1. fluorinated monoclinic ZrO2(-111), with 18.0 F per nm², ligand transfer F* + BCl3 → Cl* + BFCl2, which hands Cl to a top Zr atom (originally bonded to 5 F and 3 O; already with 1 Cl in place of as many F), 1.33 nm² cell: r²SCAN+rVV10 (remark: the starting surface has a lower form; the surface is metastable, as it has a lower form) zero-point correction to the activation barrier (from the adsorbed state) 0.00 eV, zero-point correction to the transition-state energy (relative to the separated reactants) 0.02 eV, zero-point correction to the adsorption energy before reaction 0.01 eV
2. a-InGaZnO4 obtained at a quenching rate of 3 K ps⁻¹, In atom (neighbours O at 2.17, 2.17, 2.20, 2.23 and 2.34 Å; H at 1.93 Å; nearest metal Ga at 3.05 Å; 1.93 Å from the defect) at an O vacancy holding two H (charge +2; as one H on metal and a hydroxyl; the missing O was bonded to 2 In and 2 Zn; nearest metals In at 2.1 Å, In at 2.1 Å, Zn at 2.2 Å, Zn at 2.5 Å and Ga at 3.4 Å): HSE06 ΔSCF on r²SCAN geometries (remark: not checked against measurements; a learned potential made the glass; without the cell's charged background, about 0.2 eV higher per unit of positive charge) core-level In 3d binding-energy shift (relative to its element's mean in the defect-free film) 0.57 eV
3. InP, vacancy–hydrogen defect pair (V_{P}–H_{i}), charge +1, spin 1/2, about Cs symmetry, nucleus: P with 4 In at 2.55 to 2.56 Å, 6.46 Å from the atom with the most spin, mean of 2 alike: DFT-HSE06 (remark: this charge is never the stable one; the isotropic part lacks core polarization) principal ³¹P hyperfine value (smallest in size) 35.7 MHz, principal ³¹P hyperfine value (middle in size) 36.2 MHz, principal ³¹P hyperfine value (largest in size) 50.3 MHz
4. outward diffusion of N at the Mo(100) surface, the most weakly bound atom of an adsorbed layer of 5.0 N atoms/nm² (4 per cell), with the others left on the surface, from its most stable site 2.15 to 4.3 Å deep to that up to 2.15 Å deep: RPBE on rescaled rev-vdW-DF2 geometries (remark: not checked against measurements) overall barrier (without zero-point energy) 1.95 eV